First-principles data

With v2-sregTM, we obtain for TaRuGe (P-6m2) a DOS near EF (about ±0.4 eV) of 0.520 states/eV per atom.
Calculations on a (101̄0)-oriented film of BaCu₂Al (ca. 7 Å thick, in the ordered crystal's own setting) with DFT-HSE06 yield a work function φ of 3.07 eV.
With DFT (LDA), we obtain for a (110) slab of Mg₃Zn₂Sn (P4/mmm) (4.7 Å thick) (remark: doubtful: it includes the strain energy of another functional's geometry) a surface energy σ of 0.67 J/m².
Calculations on a Sn-on-Mg substitution (site 1 of 2) in ordered Ba₂.₅Sr₀.₅Mg₂ (P4/mmm) (1 out of 16) with DFT-PBEsol yield a DOS near EF (about ±0.4 eV) of 1.073 states/eV per atom.